DFT results

gas-phase dissociative ionization e⁻ + Nb(NtBu)(OH)2 → Nb(NtBu)(OH)⁺ + OH + 2 e⁻ by B2GP-PLYP-D3(BJ)//ωB97X-D3(BJ) (remark: not checked against measurements) -> 0 K thermochemical limit for the reaction 11.54 eV